{"formula": "HBr adsorbed on the Al/Sc-terminated Al3Sc(111) surface", "xc": "detailed balance with unit sticking on rev-vdW-DF2", "remark": "this method missed its lab check on binding energies; some starts fell apart, so it may be short-lived", "log10 of the desorption rate constant in s⁻¹ (200 °C)": 10.3, "log10 of the desorption rate constant in s⁻¹ (300 °C)": 10.9, "log10 of the desorption rate constant in s⁻¹ (400 °C)": 11.3}
{"formula": "Lu adatom on (111)-oriented L12 Al3Lu with a mixed Al/Lu outermost layer", "case": "ideal, unreconstructed surface", "xc": "r2SCAN", "remark": "this method missed its lab check on pure metals' adatoms; this ideal face wouldn't be stable in equilibrium", "migration barrier [eV]": 0.57, "activation energy of diffusion, formation plus migration (stoichiometric crystal at 300 °C) [eV]": 1.97}
{"formula": "wurtzite AlN co-doped with Ca (8.33% of cation sites) and Ti (8.33% of cation sites)", "case": "(0001) film, 0% biaxial strain, one Al40Ca4Ti4N48 SQS", "xc": "LDA", "remark": "not checked against measurements", "static permittivity perpendicular to c (at fixed strain)": 9.40, "static permittivity along c (at fixed strain)": 11.88}
{"formula": "CHCHCC* fragmentation step giving CHCC* + CH* on an Cu(111) slab", "xc": "rev-vdW-DF2", "remark": "not checked against measurements", "reaction energy (each species adsorbed separately) [eV]": 1.60}